DFT results

* AgNb on amorphous ZrO2: r2SCAN meta-GGA (remark: a learned potential made the glass) metal work function after separation from the dielectric 3.91 eV, work of separation W_sep without relaxation 0.904 J m⁻²
* R-3m RbTmO2(0001) on Pnma LaScO3(100), fit 4: r²SCAN+rVV10 with HSE06 band edges (remark: 4f levels left out) band offset VBM(RbTmO2) − VBM(LaScO3) 4.13 eV, band offset CBM(RbTmO2) − CBM(LaScO3) 3.40 eV